DFT results

| Compound | Case | Functional | Remark | Result |
|---|---|---|---|---|
| scission of surface-bound CH3OH into surface-bound CH3 and OH on Mo(321) predosed with Cl to 7.2 atoms/nm² | periodic surface cell of 1.11 square nanometres | rev-vdW-DF2 | this method missed its lab check on clean surfaces' barriers | ETS − EIS, with the adsorbed reactant as initial state 0.97 eV; reverse reaction barrier with respect to separately adsorbed products 2.47 eV; change in transition-state energy from the clean surface, with both energies relative to the gas 0.25 eV |
| TaCl5* → TaCl4* + Cl* on H-precovered, Si-terminated TaSi2(10-12) (13.8 H/nm²) | periodic surface cell of 1.53 square nanometres | optB88-vdW//rev-vdW-DF2 | the same calculation in rev-vdW-DF2 missed its lab check on clean surfaces' barriers; the surface itself rearranges | ETS − EIS, with the adsorbed reactant as initial state 0.94 eV |
| dissociation of adsorbed Ta(CH3)2(NH) to adsorbed Ta(CH3)2 and NH on N-terminated ε-TaN(10-11) | - | r2SCAN+rVV10//rev-vdW-DF2 | the same calculation in rev-vdW-DF2 missed its lab check; the saddle has no imaginary mode on a rigid slab | ETS − EIS, with the adsorbed reactant as initial state 1.08 eV |
| Hf(NH3)Br* → Hf(NH2)Br* + H* on Hf/N-terminated HfN(100) | - | optB88-vdW//rev-vdW-DF2 | the same calculation in rev-vdW-DF2 missed its lab check; the barrier may be too low, as DFT didn't follow the whole path | ETS − EIS, with the adsorbed reactant as initial state 0.34 eV |
| reaction Sc(Me-amd)Cp2* → Sc(cyclo[CCHCHCHCH])(Me-amd)(Cp)* + H* on Al/Sc-terminated Al3Sc(111) precovered with 6.9 CH3 per nm² | 2.03 nm² cell, Me-amd: N,N'-dimethylacetamidinate | r2SCAN+rVV10//rev-vdW-DF2 | the same calculation in rev-vdW-DF2 missed its lab check on clean surfaces' barriers | ETS − EIS, with the adsorbed reactant as initial state 2.01 eV; transition-state energy referenced to the vapour-phase reactant 1.29 eV |
| H–P bond cleavage in adsorbed PH, leaving H* and P*, on NiAl(100) with Al termination | - | r2SCAN+rVV10//rev-vdW-DF2 | the same calculation in rev-vdW-DF2 missed its lab check | ETS − EIS, with the adsorbed reactant as initial state 0.88 eV |
| reaction Ni(CH2CHCH2)(Cp)* → Ni(Cp)* + CH2CHCH2* on Ni-terminated δ-Ni2Si(100) (axes b < a < c) precovered with 3.8 Cl per nm² | periodic surface cell of 1.05 square nanometres | r2SCAN+rVV10//rev-vdW-DF2 | the same calculation in rev-vdW-DF2 missed its lab check on clean surfaces' barriers; the layer rearranges into a higher form than its reference, and a lower one may exist; the barrier may be too high, as the path starts above the reactants' lowest state | ETS − EIS, with the adsorbed reactant as initial state 0.65 eV |
| the reaction CHCHC* → CHCC* + H* on Si-terminated ZrSi2(021) (axes c < a < b) | - | rev-vdW-DF2 | this method missed its lab check; a much lower path may exist | ETS − EIS, with the adsorbed reactant as initial state 1.46 eV |